{"compound": "gallium zinc oxide (amorphous, 1 Ga per 5 Zn)", "system": "O atom (bonded to 4 Zn; 2.99 Å from the defect) at an O vacancy with one H 2.1 Å away (charge -1; as H on metal; the missing O was bonded to 1 Ga and 2 Zn; the metals nearest to the vacant site are Ga at 1.4 Å, Zn at 1.7 Å, Zn at 1.7 Å, Zn at 2.9 Å and Ga at 3.2 Å)", "method": "r2SCAN meta-GGA", "remark": "not checked against measurements; a learned potential made the glass; metals trap two of the electrons, and in HSE06 such forms are almost never as stable as charge +1; without the cell's charged background, about 0.2 eV higher per unit of positive charge; with the core hole its sign may differ", "ΔE_B(O 1s, initial state) with respect to the pristine-film O average [eV]": -0.13, "O 1s BE shift (initial state only, same atom, defective minus pristine) [eV]": -0.02}